Simulation summary

SrNi2Sn2 in Fddd; r2SCAN; real relative permittivity (n² − k²) at 633 nm: -3.3; absorptive part ε_2 of the complex permittivity for 633 nm light: 9.5
monoclinic Rb3S6ThY2 in No. 12; r²SCAN+rVV10; real relative permittivity (n² − k²) at 633 nm: 3.6; absorptive part ε_2 of the complex permittivity for 633 nm light: 0.13
orthorhombic RhSr2Zn3 in No. 25; r2SCAN; real relative permittivity (n² − k²) at 633 nm: -8.1; absorptive part ε_2 of the complex permittivity for 633 nm light: 13
η-N3Ta2; r2SCAN; real relative permittivity (n² − k²) at 633 nm: 11; absorptive part ε_2 of the complex permittivity for 633 nm light: 7.0
NbW3S8 in Pmm2; r²SCAN+rVV10; real relative permittivity (n² − k²) at 633 nm: 13; absorptive part ε_2 of the complex permittivity for 633 nm light: 2.9
tetragonal Ba2Eu2OSb2 in No. 139; r²SCAN+rVV10; real relative permittivity (n² − k²) at 633 nm: 9.1; absorptive part ε_2 of the complex permittivity for 633 nm light: 3.4
LaIrGe3 in I4mm; r2SCAN; real relative permittivity (n² − k²) at 633 nm: 2.7; absorptive part ε_2 of the complex permittivity for 633 nm light: 23
monoclinic CoCu2Te3 in No. 12; r2SCAN; real relative permittivity (n² − k²) at 633 nm: 0.78; absorptive part ε_2 of the complex permittivity for 633 nm light: 14
Ca4PdIn in C2/c; r2SCAN; real relative permittivity (n² − k²) at 633 nm: -9.6; absorptive part ε_2 of the complex permittivity for 633 nm light: 10
tetragonal Pd2Ti3Zr in No. 99; r2SCAN; real relative permittivity (n² − k²) at 633 nm: -7.9; absorptive part ε_2 of the complex permittivity for 633 nm light: 32
orthorhombic RuTa in No. 51; r2SCAN; real relative permittivity (n² − k²) at 633 nm: 8.4; absorptive part ε_2 of the complex permittivity for 633 nm light: 29
Cu3AsS in P21/m; r2SCAN; real relative permittivity (n² − k²) at 633 nm: -5.0; absorptive part ε_2 of the complex permittivity for 633 nm light: 4.4
SrLaGa4 in P6/mmm; r2SCAN; real relative permittivity (n² − k²) at 633 nm: 1.3; absorptive part ε_2 of the complex permittivity for 633 nm light: 16
tetragonal As2LaZn in No. 129; r2SCAN; real relative permittivity (n² − k²) at 633 nm: 6.4; absorptive part ε_2 of the complex permittivity for 633 nm light: 5.7
monoclinic Se3Sn4Te in No. 6; r²SCAN+rVV10; real relative permittivity (n² − k²) at 633 nm: 11; absorptive part ε_2 of the complex permittivity for 633 nm light: 48
monoclinic Ag3Pt5 in No. 12; r2SCAN; real relative permittivity (n² − k²) at 633 nm: -14; absorptive part ε_2 of the complex permittivity for 633 nm light: 18